DFT results

With r2SCAN+rVV10, we obtain for As1 In1 Te3 (space group P2$_1$/c, #14) a theoretical smallest direct band-gap energy E$_g$,dir of 0.90 eV.
Calculations on Ba1 F5 Ga1 (space group P2$_1$2$_1$2$_1$, #19) with G0W0 with spin-orbit coupling yield a theoretical band gap of 10.70 eV.
With r2SCAN+U, we obtain for In3CrF6 (space group Pmn21) a formation energy per atom of -2.33 eV/atom.
Calculations on Hf1 N2 Zn1 (space group P3m1, #156) with r2SCAN+rVV10 yield a shear modulus of elasticity of 93 GPa and an elastic modulus (E) of 243 GPa.
With r2SCAN meta-GGA, we obtain for the (601) surface of Fe8Co2Ga (space group C2/m) a surface energy per unit area of 2.42 J/m^2.
Calculations on Ge2 Se1 Te1 (space group Pm, #6) with r2SCAN meta-GGA yield a net magnetic moment μ of 0.00 μB/atom.
With r2SCAN meta-GGA, we obtain for La2Pd4Al3 (space group C2/m) a net magnetic moment μ of 0.00 μB/atom.
Calculations on PbMgF4 (space group Cmc21) with r2SCAN+rVV10 yield a net magnetic moment μ of 0.00 μB/atom.
With r2SCAN meta-GGA, we obtain for Rh1 Sb1 Tm1 (space group Pnma, #62) a volume of 20.5 A^3/atom.
With r2SCAN meta-GGA, we obtain for Mg1 Te4 Zn3 (space group I-42m, #121) a crystal density of 5.08 g/cc, an energy above the convex hull of competing phases of 12 meV atom⁻¹ and an atomisation energy per atom of 2.57 eV/atom.
With r2SCAN meta-GGA, we obtain for B2 Cr1 (space group R-3m, #166) a crystal density of 5.26 g/cc, an energy above the convex hull of competing phases of 13 meV atom⁻¹, an atomisation energy per atom of 5.63 eV/atom and a D(E$_F$) of 0.33 per eV per atom. Experimentally, B2 Cr1 (P6/mmm) has a density of 5.15 g/cm³.
With r2SCAN+D4, we obtain for GeAsSe (space group Pnna) a vacuum level offset ΔE$_{vac}$ between the two sides of an isolated layer of 0.00 eV.
With an estimate of Ce³⁺'s light (r2SCAN+U ΔSCF and a learned potential's force constants), we obtain for Ba1 Ge4 O9 (space group P321, #150) an estimated Stokes shift of the Ce³⁺ emission of 0.15 eV and an est. emission FWHM per band (Ce³⁺ doublet, 300 K) of 158 meV.
Calculations on InGaSe3 (space group P61) with r2SCAN meta-GGA yield a volume of 27.3 A^3/atom.
Calculations on Ca2 O3 Zn1 (space group Cmc2$_1$, #36) with DD-RSH-CAM with spin-orbit coupling yield a theoretical band gap of 5.79 eV.
With HSEsol, we obtain for Cd2 Mg2 Se3 Te1 (space group C2, #5) a net magnetic moment μ of 0.00 μB/atom.